DFT results

[DFT-HSE06] Y2GaRhW2O12 (P21, monoclinic): calculated band gap = 2.72 eV
[r2SCAN+rVV10] W6OBr3Cl7 (R32, rhombohedral), (0001)-oriented surface (remark: may be polar): surface energy = 1.40 J/m²
[DFT-r2SCAN] Ba6Mg2MnSnMo2O18 (Immm): energy of formation = -2.74 eV per atom
[DFT-r2SCAN] Co2Si-type distrontium germanide, (0 1 0)-oriented surface: adsorption energy of whole CH4 in r2SCAN = -0.14 eV
[the study of a defect (r2SCAN, against HSE06's band edges)] BeSi2CN2 (Cm, monoclinic), substitutional vanadium on the Be site: defect's formation energy in mid-gap, under the growth that favours it = 2.01 eV
[r2SCAN+U+rVV10] MoSi2O7 (P2/c, monoclinic): bulk modulus = 43 GPa
[r2SCAN+rVV10] TiGeO4 (Cmmm, orthorhombic): density = 5.20 g/cm³, energy above competing phases = 13 meV/atom, cohesive energy = 6.02 eV/atom
[r2SCAN+U] Mn2Sc3AlO8 (P4332, cubic), (2 1 0)-oriented surface: surface energy = 1.62 J/m²